First-principles data

r²SCAN+rVV10 run on freestanding (101)-oriented HfO2 thin film 8 cation layers thick, cut from the ferroelectric orthorhombic Pca2_1 phase, polar axis along c, 1 O per surface replaced by 2 Cl each, per 36 Å² cell (remark: not checked against measurements; it may have no barrier to the lower form; only metastable) finished: mean bond length of Cl bound to 1 cation (at the polarization's negative face) = 2.36 Å, mean Bader charge of Cl bound to 1 cation (at the polarization's negative face) = -0.63 e, average metal–oxygen bond distance for O bonded to 3 cations at the negatively poled surface = 2.09 Å, average Bader charge of O bonded to 3 cations at the negative polar face = -1.29 e